First-principles data

SevenNet-l3i5 (machine-learned potential) predicts that Ti2Co3Cu2 in R3m has a frequency of the lowest Γ-point optical mode (negative values denote imaginary frequencies) of 39.92 1/cm.